H$_{3}$PO$_{4}$-assisted hydrolysis of the Si–N bond in the SiCN cluster model Si(NH$_{2}$)$_{3}$-NHSi(CH$_{3}$)$_{3}$ in aqueous solution (3 added explicit waters, c(etchant) = 1 mol/L, along the associative path) was studied in ωB97M-V/SMD//B3LYP-D4 (remark: this method missed its lab check; probably overstates the barrier, as another protonated group would leave first; another of the molecules may react from a side branch more easily; rough, as its top isn't a saddle; ωB97M-V's Si-N barriers are far below those from measured etch rates), where its in vacuo electronic energy contribution to the free energy of activation at 25 °C equals 44.8 kJ/mol, its continuum solvation component of the Gibbs free energy barrier at 25 °C equals 26.5 kJ/mol, its ΔZPE‡ at 25 °C equals -23.2 kJ/mol, its ΔH‡_thermal (25 °C, excl. ZPE) equals 4.3 kJ/mol and its contribution of the entropy of activation to ΔG‡ at 25 °C (−TΔS‡) equals -11.9 kJ/mol.

Y–O bond cleavage by HF in the yttrium silicate cluster model Y(OH)$_{2}$(H$_{2}$O)-OSi(OH)$_{3}$ in aqueous solution (with 3 extra explicit water molecules and 1 M etchant, route where the new group first attaches to the metal) was studied in ωB97M-V/SMD//B3LYP-D4 (remark: this method missed its lab check; the metal has fewer neighbors than in many solids, so may react far more easily than its film; the metal may hold too few waters; ωB97M-V's barriers on metals are below measured ones; forms with a further bridge, which can be much lower, were left out), where its in vacuo electronic energy contribution to the free energy of activation at 25 °C equals 28.4 kJ/mol, its continuum solvation component of the Gibbs free energy barrier at 25 °C equals 7.8 kJ/mol, its ΔZPE‡ at 25 °C equals -3.4 kJ/mol, its ΔH‡_thermal (25 °C, excl. ZPE) equals -3.2 kJ/mol and its contribution of the entropy of activation to ΔG‡ at 25 °C (−TΔS‡) equals 6.5 kJ/mol.

the aqueous cleavage of the Si-N bond of Si(NHSiH3)(OH)2-NHSiH3 (a cluster model of silicon nitride) by HF with H3PO4 (3 further explicit waters, etchant at 1 mol/L, its parts already together, associative path) was studied in ωB97M-V/SMD//B3LYP-D4 (remark: this method missed its lab check; ωB97M-V's Si-N barriers are far below those from measured etch rates), where its in vacuo electronic energy contribution to the free energy of activation at 25 °C equals -63.3 kJ/mol, its continuum solvation component of the Gibbs free energy barrier at 25 °C equals 26.9 kJ/mol, its ΔZPE‡ at 25 °C equals 12.5 kJ/mol, its ΔH‡_thermal (25 °C, excl. ZPE) equals -4.5 kJ/mol and its contribution of the entropy of activation to ΔG‡ at 25 °C (−TΔS‡) equals 67.0 kJ/mol.

H$_{2}$O$_{2}$-mediated cleavage of the Ti–N bond in aqueous solution (O–O bond preserved, oxidised titanium nitride surface modelled as a TiF$_{3}$-NHTi(OH)$_{3}$ cluster) (with 3 extra explicit water molecules and 1 M etchant, route where the new group first attaches to the metal) was studied in ωB97M-V/SMD//B3LYP-D4 (remark: this method missed its lab check; the metal has fewer neighbors than in many solids, so may react far more easily than its film; the metal may hold too few waters; ωB97M-V's barriers on metals are below measured ones; forms with a further bridge, which can be much lower, were left out), where its in vacuo electronic energy contribution to the free energy of activation at 25 °C equals 44.3 kJ/mol, its continuum solvation component of the Gibbs free energy barrier at 25 °C equals -13.1 kJ/mol, its ΔZPE‡ at 25 °C equals -0.9 kJ/mol, its ΔH‡_thermal (25 °C, excl. ZPE) equals -1.9 kJ/mol and its contribution of the entropy of activation to ΔG‡ at 25 °C (−TΔS‡) equals 2.9 kJ/mol.